We ran DFT-r2SCAN on Ge3Sb4Se9S3 (R3c) and found that its V/N is 26.9 Å³ per atom.